First-principles data

Crystal & Space group & Functional & Result \\
\hline
KMnCrSe3 & P21/m, No. 11 & r2SCAN meta-GGA & computed smallest direct band-gap energy E_g,dir 1.19 eV \\
La2Au4Zn3Sn & P-4m2 & r2SCAN meta-GGA & G 21.1 GPa; E-modulus 58.9 GPa; Poisson's coefficient ν 0.40; mass per unit volume 10.7 g cm⁻³; hydrostatic bulk modulus 93.6 GPa; universal elastic anisotropy index 1.4 \\